Simulation summary

We ran rMS-RPBEl on a free-standing 2D crystal of trigonal nickel(II) perrhenate in P-3m1 (1-layer-thick film) and found that its electron affinity χ is 5.2 eV. We ran SCAN+rVV10 on the (11-20) face of hexagonal AlGaBa in P-6m2 (13.3 Å thick) and found that its work function φ is 3.2 eV. We ran HSE06 on the (100) face of orthorhombic AlIn₂N₂As in Imm2 (5.5 Å thick) and found that its calculated electronic band gap is 1.3 eV. When Na substituting for Sr (next to 4 Ag and 3 Ga) in Sr2AgGa in P21/m (1 in 16) is calculated with HSE06, the substitutional energy is 0.6 eV.